DFT results

Within DFT-r2SCAN, Se_Sn^{0} in a sheet of Se6Sn2Te (simulation box of 27 atoms) is found to have an E_vac − E_VBM of 5.81 eV. The (11-20) surface of CaP2Zr (R3m) (7.6 Å thick) was studied in SOGGA, where its E_vac − E_VBM equals 3.76 eV. Within HSEsol, the (11-20) surface of Pb2SnS2Te (P-3m1) (8.5 Å film) is found to have an E_vac − E_VBM of 4.87 eV. The (001) surface of BaSiO3 (P212121) (12.4 Å film) was studied in DFT-r2SCAN, where its E_vac − E_VBM equals 5.14 eV. Experiment gives ZnTe (phase not stated) an ionisation energy of 5.76 eV (photothreshold). Within DFT-r2SCAN, the (11-20) surface of ZnTe (P6422) (5.0 Å film) is found to have an E_vac − E_VBM of 5.09 eV. A 2D form of bismuth selenide bromide (P63mc) (number of layers: 3) was studied in HSE06+D3 (remark: doubtful), where its E_vac − E_VBM equals 7.02 eV. The (11-20) surface of Cl6IrNaRb2 (P-3m1) (14.0 Å thick) was studied in rVV10, where its E_vac − E_VBM equals 5.34 eV. Within HSEsol+SOC, the (010) surface of Pb5STe4 (C2/m) (9.0 Å thick) is found to have an E_vac − E_VBM of 4.92 eV. The (010) surface of CdHg4SeTe4 (Imm2) (9.1 Å thick) was studied in DFT (LDA), where its E_vac − E_VBM equals 5.20 eV. Within vdW-DF-cx, the (0001) surface of hexagonal H3O3Y (8.7 Å thick) is found to have an E_vac − E_VBM of 5.42 eV. A sheet of WSTe (Pm) (2 layers) was studied in WC, where its E_vac − E_VBM equals 4.88 eV. Within DFT-HSE06, a 2D form of MnNiS4 (remark: doubtful) is found to have an E_vac − E_VBM of 6.04 eV. Within DFT-r2SCAN, the (010) surface of FO7Ta3 (Cmmm) (10.7 Å thick) is found to have an E_vac − E_VBM of 5.81 eV. The (010) surface of Cl2H3Rb5 (C2/m) (6.5 Å thick) was studied in r²SCAN+D4 (remark: doubtful: the cells may differ in a second way, such as a distortion that only some of them made, so their differences needn't come from the stated change), where its E_vac − E_VBM equals 3.60 eV. Ti_Zr^{0} in a sheet of I4TiZr (simulation box of 36 atoms) was studied in r²SCAN+D3(BJ)-ATM, where its E_vac − E_VBM equals 4.32 eV. The (100) surface of SnGeO4 (Pmmm) (7.6 Å film) was studied in DFT (LDA), where its E_vac − E_VBM equals 6.61 eV. Within HSE06+D3(BJ), a 2D form of BrO2U (Cmcm) (1 layer thick) is found to have an E_vac − E_VBM of 7.77 eV. A (001) film of CaO2 (about 14 Å thick) was studied in HLE16, where its E_vac − E_VBM equals 5.41 eV. Within DFT-r2SCAN, the (010) surface of CdHK2Sb (P21/m) (7.2 Å thick) is found to have an E_vac − E_VBM of 3.48 eV. The (100) surface of perovskite strontium hafnium sulfide (7.0 Å thick) was studied in DFT-PBEsol, where its E_vac − E_VBM equals 6.05 eV. A sheet of Pt3TiTeSe7 (Cm) (2 layers) was studied in HSE06+D3(BJ) (remark: doubtful), where its E_vac − E_VBM equals 5.76 eV. A sheet of Cu2CrS4 (P-42m) (1 layer) was studied in DFT (LDA), where its E_vac − E_VBM equals 5.68 eV. A 2D form of AsP5 was studied in DFT (LDA) (remark: doubtful), where its E_vac − E_VBM equals 5.26 eV. A sheet of Ga6Se5S was studied in DFT (LDA) (remark: doubtful), where its E_vac − E_VBM equals 6.07 eV. Within DFT (LDA), a 2D form of CrCu2Se4 (P-42m) (1 layer thick) is found to have an E_vac − E_VBM of 5.11 eV. Within rMGGAC, a 2D form of GeO6Pd2 is found to have an E_vac − E_VBM of 8.48 eV. The (100) surface of CdCl4K2 (C2/m) (11.5 Å thick) was studied in DFT (LDA), where its E_vac − E_VBM equals 6.41 eV. Within DFT-HSE06, the (110) surface of CdTe2Zn (Pmc21) (7.7 Å thick) is found to have an E_vac − E_VBM of 5.79 eV. The (110) surface of Pb3S4SeSn2 (I4mm) (11.7 Å thick) was studied in HISS, where its E_vac − E_VBM equals 4.30 eV. Within MS1, a 2D form of CrInS3 (Cmc21) (number of layers: 2) is found to have an E_vac − E_VBM of 6.33 eV. The (110) surface of anhydrous magnesium sulfate (I41/amd) (4.7 Å thick) was studied in HISS, where its E_vac − E_VBM equals 10.01 eV. Within r²SCAN+D3(BJ), a 2D form of Bi2S3Sb2Te3 (P2/m) (number of layers: 3) is found to have an E_vac − E_VBM of 5.15 eV.